First-principles data

* AsIn$_3$N$_2$ in P6$_3$mc, #186: GGA-PBE unit-cell parameter a 3.779 Å, c-axis lattice parameter 19.34 Å
* GaAl2N3 in P3m1: GGA-PBEsol unit-cell parameter a 3.125 Å, c-axis lattice parameter 7.655 Å
* diamond cubic silicon in Fd-3m, #227, arsenic substitutional (AsSi), 1 of 54 replaced: GGA-PBEsol unit-cell parameter a 5.435 Å, mean dopant–neighbour distance over the 4 closest atoms 2.426 Å, volume change per atom -0.005 %
* ordered Hf$_{0.5}$Zr$_{0.5}$O$_2$ in Pc, #7: GGA-PBE unit-cell parameter a 5.076 Å, unit-cell edge length b 5.294 Å, c-axis lattice parameter 5.105 Å, theoretical density 8.080 g/cm³, average nearest-neighbor distance 2.071 Å, lattice angle β of the conventional cell 90.40 degrees
* CuMg in P4mm, #99: GGA-PBEsol unit-cell parameter a 3.090 Å, c-axis lattice parameter 9.775 Å
* Si3Ge3N8 in Pm, Al substituting for Ge (site 3 of 3), 8.33% Al: GGA-PBEsol unit-cell parameter a 7.820 Å, unit-cell edge length b 2.991 Å, c-axis lattice parameter 7.856 Å, mean dopant–neighbour distance over the 4 closest atoms 1.838 Å, volume change per atom 0.144 %
* ordered Hf$_{0.5}$Zr$_{0.5}$N in P-6m2, #187, carbon dopant on a nitrogen site (CN), 25% C substitution: GGA-PBE unit-cell parameter a 3.195 Å, c-axis lattice parameter 5.500 Å, mean dopant–neighbour distance over the 6 closest atoms 2.284 Å, volume change per atom 2.025 %
* D019 trititanium aluminide, gallium dopant on an aluminum site (GaAl), 1 of 6 replaced: r²SCAN unit-cell parameter a 5.743 Å, c-axis lattice parameter 4.630 Å, mean dopant–neighbour distance over the 12 closest atoms 2.847 Å, volume change per atom -0.371 %
* LiPt$_2$Sn in P6$_3$/mmc, #194: GGA-PBE unit-cell parameter a 4.506 Å, c-axis lattice parameter 8.218 Å, theoretical density 11.85 g/cm³, average nearest-neighbor distance 2.706 Å, minimum interatomic distance 2.692 Å
* BaPd2As2 in P4/mmm, Sb substituting for As, 12.5% Sb: r²SCAN unit-cell parameter a 4.395 Å, c-axis lattice parameter 5.880 Å, mean dopant–neighbour distance over the 6 closest atoms 2.770 Å, volume change per atom 2.061 %
* Se$_4$Tl$_3$V in I-43m, #217: GGA-PBEsol unit-cell parameter a 7.659 Å
* ZnGeN2 in R3m, C substituting for N (next to 1 Ge and 3 Zn), under -0.8% of biaxial strain in the (0001) plane (on the ordered crystal's own axes), 1 in 14: GGA-PBEsol unit-cell parameter a 3.158 Å, c-axis lattice parameter 15.89 Å, mean dopant–neighbour distance over the 4 closest atoms 1.914 Å, volume change per atom 0.519 %